When Y6CSe3S2 in C2/m is calculated with DFT (r2SCAN), the colour CIELAB (L*) is 54, the colour CIELAB (a*) is 28, the colour CIELAB (b*) is 4 and the colour CIELAB (C*) is 28.
We ran DFT (r2SCAN) on VWC in P3m1 and found that its colour CIELAB (L*) is 76, its colour CIELAB (a*) is 4, its colour CIELAB (b*) is -2 and its colour CIELAB (C*) is 4.
We ran DFT (r2SCAN) on ThRe4P2 in Cmmm and found that its colour CIELAB (L*) is 77, its colour CIELAB (a*) is 1, its colour CIELAB (b*) is -4 and its colour CIELAB (C*) is 4.
When Mg6In2Al in P-62m is calculated with DFT (r2SCAN), the colour CIELAB (L*) is 93, the colour CIELAB (a*) is 0.00, the colour CIELAB (b*) is -1 and the colour CIELAB (C*) is 1.
When AgInSn3 in C2/m is calculated with DFT (r2SCAN), the colour CIELAB (L*) is 91, the colour CIELAB (a*) is 0.00, the colour CIELAB (b*) is -1 and the colour CIELAB (C*) is 1.
When Sr2Gd2Ge2O in I4/mmm is calculated with DFT (r2SCAN), the colour CIELAB (L*) is 68, the colour CIELAB (a*) is -2, the colour CIELAB (b*) is -5 and the colour CIELAB (C*) is 5.
When LaPd3O4 in Pm-3n is calculated with DFT (r2SCAN), the colour CIELAB (L*) is 63, the colour CIELAB (a*) is -1, the colour CIELAB (b*) is -4 and the colour CIELAB (C*) is 4.
When Ti2Ni5Pt in Pbam is calculated with DFT (r2SCAN), the colour CIELAB (L*) is 85, the colour CIELAB (a*) is 0.00, the colour CIELAB (b*) is -2 and the colour CIELAB (C*) is 2.
We ran DFT (r2SCAN) on Sr4Pt3Au in Pmm2 and found that its colour CIELAB (L*) is 71, its colour CIELAB (a*) is 0.00, its colour CIELAB (b*) is -3 and its colour CIELAB (C*) is 3.
We ran DFT (r2SCAN) on Ca3ZnGa2 in Cmmm and found that its colour CIELAB (L*) is 82, its colour CIELAB (a*) is 3, its colour CIELAB (b*) is 4 and its colour CIELAB (C*) is 5.
When BaAu2Zn9 in I41/amd is calculated with DFT (r2SCAN), the colour CIELAB (L*) is 85, the colour CIELAB (a*) is -2, the colour CIELAB (b*) is 1 and the colour CIELAB (C*) is 2.
When CaZn11Ga in C2/m is calculated with DFT (r2SCAN), the colour CIELAB (L*) is 90, the colour CIELAB (a*) is -1, the colour CIELAB (b*) is 0.00 and the colour CIELAB (C*) is 1.
We ran DFT (r2SCAN) on BaCuS2 in P4/nmm and found that its colour CIELAB (L*) is 40, its colour CIELAB (a*) is 12, its colour CIELAB (b*) is -9 and its colour CIELAB (C*) is 15.
We ran DFT (r2SCAN) on Y3GeOS in P21/m and found that its colour CIELAB (L*) is 65, its colour CIELAB (a*) is -2, its colour CIELAB (b*) is 2 and its colour CIELAB (C*) is 3.
We ran r2SCAN+rVV10 on AmScSb in P4/nmm and found that its colour CIELAB (L*) is 63, its colour CIELAB (a*) is 4, its colour CIELAB (b*) is -4 and its colour CIELAB (C*) is 6.
When YAl4Sn in F-43m is calculated with DFT (r2SCAN), the colour CIELAB (L*) is 88, the colour CIELAB (a*) is -1, the colour CIELAB (b*) is 1 and the colour CIELAB (C*) is 1.
We ran DFT (r2SCAN) on MgPtZn in Amm2 and found that its colour CIELAB (L*) is 83, its colour CIELAB (a*) is 2, its colour CIELAB (b*) is 6 and its colour CIELAB (C*) is 6.
When BaPtAgSb2 in P4/nmm is calculated with r2SCAN+rVV10, the colour CIELAB (L*) is 66, the colour CIELAB (a*) is -1, the colour CIELAB (b*) is -7 and the colour CIELAB (C*) is 7.
When TiNbMoIr in F-43m is calculated with DFT (r2SCAN), the colour CIELAB (L*) is 84, the colour CIELAB (a*) is 3, the colour CIELAB (b*) is 2 and the colour CIELAB (C*) is 4.
When CuAu5 in Amm2 is calculated with DFT (r2SCAN), the colour CIELAB (L*) is 82, the colour CIELAB (a*) is 1, the colour CIELAB (b*) is 8 and the colour CIELAB (C*) is 8.
When ordered LaSb0.8As0.2 in I4/mmm is calculated with r2SCAN+rVV10, the colour CIELAB (L*) is 66, the colour CIELAB (a*) is -1, the colour CIELAB (b*) is -2 and the colour CIELAB (C*) is 2.
When Sc4GeSe3 in I4/mmm is calculated with DFT (r2SCAN), the colour CIELAB (L*) is 65, the colour CIELAB (a*) is -1, the colour CIELAB (b*) is 0.00 and the colour CIELAB (C*) is 1.
We ran DFT (r2SCAN) on Ca2Pt3Ga in R-3m and found that its colour CIELAB (L*) is 84, its colour CIELAB (a*) is 0.00, its colour CIELAB (b*) is 11 and its colour CIELAB (C*) is 11.
When La2WN3 in Immm is calculated with DFT (r2SCAN), the colour CIELAB (L*) is 70, the colour CIELAB (a*) is -1, the colour CIELAB (b*) is 10 and the colour CIELAB (C*) is 10.